ZrOsGe (P-62m) by DFT-r2SCAN -> ε_1 at 633 nm 14, imaginary part of the relative permittivity at 633 nm 17
Y2ScCu6 intermetallic (P6/mmm) by DFT-r2SCAN -> average QTAIM charge of Y 1.65 e, average QTAIM charge of Sc 1.61 e, average QTAIM charge of Cu -0.82 e